crystal	system	functional	remark	change in electron barrier height, ΔΦB,n (positive = higher EWF) [eV]
F at O's lattice site in an m-HfO2(010) stack between TiN(001) electrodes, excess O 3.7 nm⁻²	site coordinated to 2 Hf and 1 Ti, 2.0 Å from the electrode's surface plane at interface 1, 9.4×10¹³ cm⁻²	LAK	one site in one model; only its sign was checked against measurements	-0.15